Simulation summary

Formula	Case	Theory	Remark	Result
gaseous MnCl(CO)2⁻	quartet, anion of: dicarbonylchloromanganese	ωB97X-D3(BJ)	a ground state's spin is unsure	distance between Mn and Cl 2.278 Å; Mn(center)–C(ligand) distance 1.908 Å; angle C-Mn-C 76 degrees; carbon–manganese–chlorine angle 142 degrees
gaseous MnCl(CO)3⁺	sextet, cation of: tricarbonylchloromanganese	ωB97X-D3(BJ)	-	distance between Mn and Cl 2.160 Å; Mn(center)–C(ligand) distance 2.297 Å; C-Mn-C bond angle (min.) 108 degrees; max. bond angle C-Mn-C 109 degrees; smallest angle between Mn–C and Mn–Cl bonds at the same Mn atom 110 degrees; largest C–Mn–Cl bond angle 111 degrees